When IrSi3P3 [P21] is calculated with DFT (r2SCAN), the K_0 is 144 GPa.
When vacancy-ordered double perovskite Rb2TeCl6 [No. 225] is calculated with r2SCAN+rVV10, the K_0 is 18 GPa.
When sphalerite-type CdTe is calculated with r2SCAN+rVV10, the K_0 is 42 GPa. Experiment gives it a bulk modulus of 42.4 GPa (cubic, 298 K).
We ran DFT (r2SCAN) on Ru3Tb2Ge5 [No. 72] and found that its K_0 is 148 GPa.
When Ni4NdB [No. 191] is calculated with DFT (r2SCAN), the K_0 is 164 GPa.
We ran DFT (r2SCAN) on In2IrO6 [Pnnm] and found that its K_0 is 118 GPa.
When TaNi2Te3 [P21/m] is calculated with r2SCAN+rVV10, the K_0 is 38 GPa.
We ran r2SCAN+rVV10 on MoCr3Se8 [No. 6] and found that its K_0 is 40 GPa.
We ran DFT (r2SCAN) on Cu4As [No. 87] and found that its K_0 is 137 GPa.
We ran DFT (r2SCAN) on ScMgAu2 [P4/mmm] and found that its K_0 is 96 GPa.
When Y2CoNiSn4 [Pm] is calculated with DFT (r2SCAN), the K_0 is 82 GPa.
We ran r2SCAN+U on YBiFe6B8O24 [No. 3] and found that its K_0 is 180 GPa.
We ran DFT (r2SCAN) on Zn3Ga5 [R-3m] and found that its K_0 is 68 GPa.
We ran r2SCAN+rVV10 on ZnCdTeSe [No. 9] and found that its K_0 is 53 GPa.
We ran DFT (r2SCAN) on LaNiAu2 [Cmcm] and found that its K_0 is 111 GPa.
When Bi2W3O16Te2 [No. 15] is calculated with DFT (r2SCAN), the K_0 is 57 GPa.
We ran r2SCAN+rVV10 on BiBa4SbO [No. 63] and found that its K_0 is 37 GPa.
We ran DFT (r2SCAN) on IrVTi2 [No. 131] and found that its K_0 is 199 GPa.
We ran DFT (r2SCAN) on Sn4Cu3 [No. 166] and found that its K_0 is 81 GPa.
When Au2CuLa2 [No. 12] is calculated with DFT (r2SCAN), the K_0 is 64 GPa.
We ran r2SCAN+rVV10 on C10H8N6O4Tl2 [No. 14] and found that its K_0 is 22 GPa.
We ran DFT (r2SCAN) on LaNi2Si2N [I4/mmm] and found that its K_0 is 156 GPa.
When Mg8Pd2Ag [C2/m] is calculated with DFT (r2SCAN), the K_0 is 58 GPa.
We ran DFT (r2SCAN) on CuNiCa2 [No. 11] and found that its K_0 is 43 GPa.